Calculated properties

Task: estimate the r2SCAN on PBEsol geometries result for H atoms randomly occupying interstitial sites in WSi2 (tungsten disilicide) (I4/mmm, #139) (12.2 per 100 lattice sites).
Answer: density of states at the Fermi level 0.21 states/(eV atom)

Q: What does RPBE on rescaled r2SCAN geometries give for an unsupported (0001) film with a thickness of 1.85 nm, made of WC (tungsten carbide) (P-6m2, #187) (13 atomic layers, both faces W-terminated)?
A: The density of states at the Fermi level is 0.165 states/(eV atom).

Task: estimate the r2SCAN result for an isolated [110] nanowire with a diameter of 0.47 nm, made of MoSi2 (molybdenum disilicide) (I4/mmm, #139) (6 atoms per repeat, as Mo2Si4) (remark: partly reconstructed from the ideal cut; magnetic here, unlike the bulk, perhaps spuriously; functionals differ widely on its moments; its moments gain little, and may vanish with more k-points).
Answer: density of states at the Fermi level 0.421 states/(eV atom)

Task: estimate the LDA on PBEsol geometries result for randomly placed interstitial O atoms in Rh (Fm-3m) (5.8 per 100 lattice sites).
Answer: density of states at the Fermi level 1.3 states/(eV atom)

Task: estimate the RPBE on rescaled r2SCAN geometries result for an unsupported (110) film with a thickness of 2.95 nm, made of RuAl (ruthenium aluminide) (Pm-3m, #221) (14 atomic layers, with 7.9 N atoms/nm² adsorbed in an ordered layer on the top face) (remark: functionals differ widely on its moments).
Answer: density of states at the Fermi level (per atom of the conductor) 0.864 states/(eV atom)

Task: estimate the r2SCAN on PBEsol geometries result for randomly placed Hf atoms on Si sites in HfSi2 (Cmcm) (5.9 per 100 lattice sites, or 9% of the Si sites) (remark: many defects may have changed form on relaxing; a cell changed shape, which a film might not allow).
Answer: density of states at the Fermi level 0.29 states/(eV atom)

Q: What does RPBE on rescaled r2SCAN geometries give for an unsupported (0001) film with a thickness of 0.64 nm, made of Ru (ruthenium) (P63/mmc, #194) (3 atomic layers, with 7.9 F atoms/nm² adsorbed in an ordered layer on the top face)?
A: The density of states at the Fermi level (per atom of the conductor) is 0.817 states/(eV atom).

Task: estimate the PBEsol on rescaled r2SCAN geometries result for an isolated [111] nanowire with a diameter of 0.42 nm, made of CoSi (cobalt monosilicide) (P213, #198) (10 atoms per repeat, as Co5Si5) (remark: partly reconstructed from the ideal cut; a lower magnetic state may have been missed).
Answer: density of states at the Fermi level 0.990 states/(eV atom)

Task: estimate the PBEsol result for random vacancies on the Si sublattice of PdSi (palladium monosilicide) (Pnma, #62) (6.2 per 100 lattice sites, or 12% of the Si sites) (remark: a cell changed shape, which a film might not allow).
Answer: density of states at the Fermi level 0.26 states/(eV atom)

Q: What does PBEsol + non-self-consistent spin-orbit coupling on rescaled r2SCAN geometries give for an unsupported (110) film with a thickness of 1.75 nm, made of Au (gold) (Fm-3m, #225) (12 atomic layers)?
A: The density of states at the Fermi level is 0.321 states/(eV atom).

Q: What does r2SCAN on PBEsol geometries give for random substitution of nitrogen by hydrogen in TaN (tantalum nitride) (Fm-3m, #225) (5.8 per 100 lattice sites, or 12% of the N sites) (remark: the perfect host distorts too)?
A: The density of states at the Fermi level is 0.29 states/(eV atom).

Task: estimate the r2SCAN on PBEsol geometries result for O atoms randomly occupying interstitial sites in TiAl (titanium aluminide) (P4/mmm, #123) (2.9 per 100 lattice sites).
Answer: density of states at the Fermi level 0.73 states/(eV atom)

Task: estimate the r2SCAN on PBEsol geometries result for random substitution of titanium by aluminum in TiN (titanium nitride) (Fm-3m, #225) (12.0 per 100 lattice sites, or 24% of the Ti sites).
Answer: density of states at the Fermi level 0.31 states/(eV atom)

Q: What does r2SCAN give for an unsupported (110) film with a thickness of 0.42 nm, made of IrAl (Pm-3m, #221) (2 atomic layers)?
A: The density of states at the Fermi level is 0.620 states/(eV atom).

Task: estimate the r2SCAN on PBEsol geometries result for random vacancies on the Si sublattice of RuSi (ruthenium monosilicide) (Pm-3m, #221) (2.8 per 100 lattice sites, or 6% of the Si sites).
Answer: density of states at the Fermi level 0.19 states/(eV atom)

Task: estimate the PBEsol result for N atoms randomly occupying interstitial sites in Al (aluminum) (Fm-3m, #225) (2.9 per 100 lattice sites).
Answer: density of states at the Fermi level 0.39 states/(eV atom)

Q: What does RPBE on rescaled r2SCAN geometries give for an unsupported (001) film with a thickness of 1.7 nm, made of TiSi2 (titanium disilicide) (Fddd, #70) (with a the shortest axis and c the longest, 8 atomic layers, with 5.1 H atoms/nm² adsorbed in an ordered layer on the top face)?
A: The density of states at the Fermi level (per atom of the conductor) is 0.440 states/(eV atom).

Q: What does RPBE on rescaled r2SCAN geometries give for an unsupported (110) film with a thickness of 1.09 nm, made of Ir (iridium) (Fm-3m, #225) (8 atomic layers, with 9.5 Cl atoms/nm² adsorbed in an ordered layer on the top face) (remark: functionals differ widely on its moments)?
A: The density of states at the Fermi level (per atom of the conductor) is 1.40 states/(eV atom).

Q: What does PBEsol give for an unsupported (10-10) film with a thickness of 0.43 nm, made of Co (cobalt) (P63/mmc, #194) (4 atomic layers, both faces Co-terminated and cut 0.71 Å above the next layer)?
A: The density of states at the Fermi level is 1.14 states/(eV atom).

Q: What does LDA on PBEsol geometries give for chemical (antisite) disorder in PdAl (P213, #198) (long-range order parameter 0.00, where 1 is ordered and 0 random) (remark: the lattice partly rebuilt itself on relaxing; a cell changed shape, which a film might not allow)?
A: The density of states at the Fermi level is 0.30 states/(eV atom) and the energy above the perfect crystal is 0.247 eV/atom.

Task: estimate the RPBE on rescaled r2SCAN geometries result for an isolated [111] nanowire with a diameter of 1.31 nm, made of Ag (silver) (Fm-3m, #225) (55 atoms per repeat).
Answer: density of states at the Fermi level 0.297 states/(eV atom)

Task: estimate the PBEsol result for amorphous W2N (melt-quenched) (remark: a learned potential made the glass).
Answer: density of states at the Fermi level 0.50 states/(eV atom) and energy above the I41/amd crystal 0.193 eV/atom

Q: What does r2SCAN on PBEsol geometries give for random substitution of tantalum by aluminum in Ta2N (ditantalum nitride) (P-3m1, #164) (3.0 per 100 lattice sites, or 5% of the Ta sites)?
A: The density of states at the Fermi level is 0.36 states/(eV atom).

Task: estimate the r2SCAN result for an unsupported (110) film with a thickness of 1.21 nm, made of NiAl (nickel monoaluminide) (Pm-3m, #221) (6 atomic layers, with 8.6 F atoms/nm² adsorbed in an ordered layer on the top face).
Answer: density of states at the Fermi level (per atom of the conductor) 0.509 states/(eV atom)